Simulation summary

Formula; Symmetry; Method; Result
LiNpMo2O8; #5; r2SCAN+U; "Np-site μ_spin magnitude (incl. SOC) 3.29 μB; spin contribution to the total magnetic moment with SOC 3.88 μB per formula unit"
La2NiSi2; #12; r²SCAN; "C44 48.9 GPa; C55 42.1 GPa; C66 33.9 GPa; C15 -6.4 GPa; C25 -3.4 GPa; C35 -20.7 GPa"
Sc6RhCu5; #65; r²SCAN; "Sc 3d PDOS at E_F (states/eV/Sc atom) 0.76; Rh 4d PDOS at E_F (states/eV/Rh atom) 0.22; Cu 3d PDOS at E_F (states/eV/Cu atom) 0.12"
YNi11Si; C2/m; r²SCAN; mean atomic volume 11.8 Å³/atom